At the r2SCAN+rVV10 level, CrMoSe4 (#187) shows a r.m.s. amplitude of thermal vibration of Cr along the c-axis at T = 298 K of 0.099 Å, an rms displacement of Cr perpendicular to c at 298 K of 0.080 Å, a r.m.s. amplitude of thermal vibration of Mo along the c-axis at T = 298 K of 0.086 Å, an rms displacement of Mo perpendicular to c at 298 K of 0.065 Å, a r.m.s. amplitude of thermal vibration of Se along the c-axis at T = 298 K of 0.093 Å and an rms displacement of Se perpendicular to c at 298 K of 0.083 Å.
At the r²SCAN level, ZnGa2Se3S (#1) shows a root-mean-square displacement of zinc atoms along a at 298 K of 0.109 Å, an rms displacement of Zn along the b axis at 298 K of 0.108 Å, a r.m.s. amplitude of thermal vibration of Zn along the c-axis at T = 298 K of 0.112 Å, a root-mean-square displacement of gallium atoms along a at 298 K of 0.100 Å, an rms displacement of Ga along the b axis at 298 K of 0.101 Å and a r.m.s. amplitude of thermal vibration of Ga along the c-axis at T = 298 K of 0.097 Å.
At the r2SCAN+U level, MnSnO4 (#65) shows a root-mean-square displacement of oxygen atoms along a at 298 K of 0.073 Å, an rms displacement of O along the b axis at 298 K of 0.079 Å and a r.m.s. amplitude of thermal vibration of O along the c-axis at T = 298 K of 0.061 Å.
According to r2SCAN+rVV10, ZnInGaTeSe3 (P1) has a root-mean-square displacement of selenium atoms along a at 298 K of 0.110 Å, an rms displacement of Se along the b axis at 298 K of 0.111 Å and a r.m.s. amplitude of thermal vibration of Se along the c-axis at T = 298 K of 0.104 Å.
At the r²SCAN level, AgBi2RuO8 (#65) shows a root-mean-square displacement of ruthenium atoms along a at 298 K of 0.062 Å, an rms displacement of Ru along the b axis at 298 K of 0.071 Å, a r.m.s. amplitude of thermal vibration of Ru along the c-axis at T = 298 K of 0.057 Å, a root-mean-square displacement of oxygen atoms along a at 298 K of 0.101 Å, an rms displacement of O along the b axis at 298 K of 0.104 Å and a r.m.s. amplitude of thermal vibration of O along the c-axis at T = 298 K of 0.080 Å.
According to r²SCAN, La4Bi2O9 (#1) has a root-mean-square displacement of oxygen atoms along a at 298 K of 0.122 Å, an rms displacement of O along the b axis at 298 K of 0.118 Å and a r.m.s. amplitude of thermal vibration of O along the c-axis at T = 298 K of 0.115 Å.
At the r²SCAN level, Y2VO4(PO4) (#119) shows a r.m.s. amplitude of thermal vibration of O along the c-axis at T = 298 K of 0.077 Å and an rms displacement of O perpendicular to c at 298 K of 0.095 Å.
At the r²SCAN level, PtSi3P2 (#1) shows a root-mean-square displacement of platinum atoms along a at 298 K of 0.056 Å, an rms displacement of Pt along the b axis at 298 K of 0.056 Å, a r.m.s. amplitude of thermal vibration of Pt along the c-axis at T = 298 K of 0.056 Å, a root-mean-square displacement of silicon atoms along a at 298 K of 0.067 Å, an rms displacement of Si along the b axis at 298 K of 0.065 Å and a r.m.s. amplitude of thermal vibration of Si along the c-axis at T = 298 K of 0.067 Å.
According to r²SCAN, Sr2BiAlS5 (Cmc21) has a root-mean-square displacement of strontium atoms along a at 298 K of 0.090 Å, an rms displacement of Sr along the b axis at 298 K of 0.125 Å, a r.m.s. amplitude of thermal vibration of Sr along the c-axis at T = 298 K of 0.113 Å, a root-mean-square displacement of bismuth atoms along a at 298 K of 0.089 Å, an rms displacement of Bi along the b axis at 298 K of 0.099 Å and a r.m.s. amplitude of thermal vibration of Bi along the c-axis at T = 298 K of 0.109 Å.
At the r²SCAN level, Al5As3S3 (#25) shows a root-mean-square displacement of sulfur atoms along a at 298 K of 0.112 Å, an rms displacement of S along the b axis at 298 K of 0.098 Å and a r.m.s. amplitude of thermal vibration of S along the c-axis at T = 298 K of 0.102 Å.
According to r2SCAN+rVV10, Mg3In2S6 (#146) has a r.m.s. amplitude of thermal vibration of Mg along the c-axis at T = 298 K of 0.130 Å, an rms displacement of Mg perpendicular to c at 298 K of 0.118 Å, a r.m.s. amplitude of thermal vibration of In along the c-axis at T = 298 K of 0.117 Å, an rms displacement of In perpendicular to c at 298 K of 0.118 Å, a r.m.s. amplitude of thermal vibration of S along the c-axis at T = 298 K of 0.123 Å and an rms displacement of S perpendicular to c at 298 K of 0.116 Å.
According to r²SCAN, Ho(CH3ON)2(HCO2)3 (#5) has a root-mean-square displacement of nitrogen atoms along a at 298 K of 0.210 Å, an rms displacement of N along the b axis at 298 K of 0.137 Å, a r.m.s. amplitude of thermal vibration of N along the c-axis at T = 298 K of 0.175 Å, a root-mean-square displacement of hydrogen atoms along a at 298 K of 0.281 Å, an rms displacement of H along the b axis at 298 K of 0.240 Å and a r.m.s. amplitude of thermal vibration of H along the c-axis at T = 298 K of 0.249 Å.